* MgZnO2 (Pmmn), +3% biaxial strain in the (100) plane, other dimensions held: PBEsol E_strain 19.99 meV/atom, avg. in-plane stress (+ = tension) 10.85 GPa
* Zn2MgO3 (I-4m2), biaxially strained by -1.5% in the (110) plane: PBEsol+D3 E_strain 1.370 meV/atom, avg. in-plane stress (+ = tension) -1.327 GPa